{"formula": "InP(110) (clean surface)", "case": "surface P atom (bonded to 3 In, and to C of the adsorbate; 0.3 Å below the adsorbate-free surface's top heavy atom) beside reacted InMe3 (split into C2H6In (on In and P) and CH3 (on P)), coverage 0.68 per nm²", "xc": "PBEsol ΔSCF on r²SCAN+rVV10 geometries", "remark": "its lab check passed, but had no case like this; other products may be lower", "P 2p3/2 binding energy (referenced to the vacuum level of the adsorbate-free surface, calibrated to one measured line) [eV]": 134.01, "P 2p3/2 relative binding energy (substrate line set to zero) [eV]": 0.50}
{"formula": "uncovered (111) face of iridium", "case": "P atom (bonded to 3 Cl, and to Ir of the surface) of intact adsorbed PCl3, coverage 0.98 per nm²", "xc": "PBEsol ΔSCF on r²SCAN+rVV10 geometries", "remark": "its lab check passed, but had no case like this; at best metastable, as a reacted form is lower", "binding energy of the P 2p3/2 photoemission line (zero at the Fermi level, calibrated using one measured line) [eV]": 132.24}